## theta-alumina, Mg_Al–N_O pair, charge +1, spin 1/2, on the O site with 3 Al at a mean 1.83 Å and the Al site with 6 O at a mean 1.93 Å, about C1 symmetry, nucleus: Al with 3 O at 1.72 to 1.76 Å and 1 N at 1.91 Å, 1.91 Å from the atom with the most spin
PBEsol on HSE06 geometries results
quadrupole coupling eQVzz/h of ²⁷Al: 8.58 MHz
net spin on the atom (in its Voronoi cell): 0.005 electrons

## wurtzite AlN [P63mc], Ge on Al's site next to Zr on Al's site, charge +1, spin 1/2, about Cs symmetry, nucleus: Al with 4 N at 1.87 to 1.92 Å, 2.94 Å from the atom with the most spin, mean of 2 alike
DD-PBE0 on HSE06 geometries results
remark: this charge is never the stable one
quadrupole coupling eQVzz/h of ²⁷Al: -4.52 MHz
net spin on the atom (in its Voronoi cell): 0.013 electrons